First-principles data

an isolated pair of neutral Sc and Ir atoms, lowest electronic state found, classical scattering by the repulsive part of the potential, by centre-of-mass energy by scalar-relativistic PBE0 (remark: not checked against measurements) => σ$_m$ at 100 eV 3.99 Å², σ$_m$ at 300 eV 2.64 Å², σ$_m$ at 1000 eV 1.51 Å², σ$_m$ at 3000 eV 0.808 Å²
isolated neutral Se–Mo atom pair, CM-frame energies, classical scattering off the repulsive wall of the lowest electronic state found by scalar-relativistic ωB97M-V (remark: not checked against measurements) => σ$_m$ at 100 eV 4.59 Å², σ$_m$ at 300 eV 2.88 Å², σ$_m$ at 1000 eV 1.53 Å², σ$_m$ at 3000 eV 0.816 Å²